First-principles data

When tetragonal ordered MgSe0.5S0.5 (space group #123) is calculated with r2SCAN+rVV10, the magnetic moment per atom is 0.00 Bohr magnetons per atom.

When hexagonal ScNi3Ru3P4 (space group #187) is calculated with r²SCAN, the magnetic moment per atom is 0.00 Bohr magnetons per atom.

When rhombohedral TaIrPd2 (space group #166) is calculated with r²SCAN, the magnetic moment per atom is 0.00 Bohr magnetons per atom.

We ran r2SCAN+D4 on trigonal TiTeS (space group #156) and found that its magnetic moment per atom is 0.00 Bohr magnetons per atom.